Calculated properties

According to DFT-HSE06, a (100)-oriented surface of Sc3AsTe [P21/m] (19.2-Å-thick slab) has an electronic density of states near the Fermi level (within about 0.2 eV) of 0.564 states/eV per atom.
At the DFT-HSE06 level, the (001) surface of VO [P4/nmm] (4.5 Å film) shows an electronic density of states near the Fermi level (within about 0.2 eV) of 0.328 states/eV per atom, a spin polarisation near the Fermi level of 60.28 % and a maximum site-projected spin moment of 2.147 Bohr magnetons.
According to DFT-PBEsol, a (110)-oriented surface of IrCoCuAl [F-43m] (8.2-Å-thick slab) has an electronic density of states near the Fermi level (within about 0.2 eV) of 1.092 states/eV per atom, a spin polarisation near the Fermi level of -58.84 % and a maximum site-projected spin moment of 1.477 Bohr magnetons.
At the DFT-r2SCAN level, a (10-10)-oriented surface of TiNiSi [P-62m] (15.7-Å-thick slab) shows an electronic density of states near the Fermi level (within about 0.2 eV) of 0.680 states/eV per atom.
At the DFT-PBEsol level, a (110)-oriented surface of HfTiMoNi [P4mm] (4.5-Å-thick slab) (remark: doubtful) shows an electronic density of states near the Fermi level (within about 0.2 eV) of 1.230 states/eV per atom.
According to DFT-HSE06, a (100)-oriented surface of WCrB2 [I41md] (6.0-Å-thick slab) has an electronic density of states near the Fermi level (within about 0.2 eV) of 0.333 states/eV per atom.
At the vdW-DF3-opt2 level, a (110)-oriented surface of Zr2TiNbN4 [P4mm] (6.7-Å-thick slab) (remark: doubtful) shows an electronic density of states near the Fermi level (within about 0.2 eV) of 0.478 states/eV per atom.
According to DFT-PBEsol, a (100)-oriented surface of Mg8Pd2Sn3 [Cmmm] (13.0-Å-thick slab) (remark: doubtful) has an electronic density of states near the Fermi level (within about 0.2 eV) of 0.348 states/eV per atom.
At the DFT-PBEsol level, a (001)-oriented surface of MgY2S3 [I4/mmm] (8.2-Å-thick slab) shows an electronic density of states near the Fermi level (within about 0.2 eV) of 0.504 states/eV per atom.
According to DFT-HSE06, a (11-20)-oriented surface of Mg4PtPdGe2 [P-6m2] (10.9-Å-thick slab) (remark: doubtful) has an electronic density of states near the Fermi level (within about 0.2 eV) of 0.170 states/eV per atom.
At the DFT-PBEsol level, a (101)-oriented surface of W2Cr [I4/mmm] (11.6-Å-thick slab) shows an electronic density of states near the Fermi level (within about 0.2 eV) of 0.764 states/eV per atom.
According to MS1, a (111)-oriented surface of AuCu3-type YPd3 (11.7-Å-thick slab) has an electronic density of states near the Fermi level (within about 0.2 eV) of 0.618 states/eV per atom.